Simulation summary

* cubic titanium iron carbide (TiFe2C) in Fm-3m: MACE-MPA-0 (machine-learned potential) vL (polycrystal) 8.121 km/s, shear sound speed (polycrystalline) 2.625 km/s, Debye temperature (elastic) 421.1 K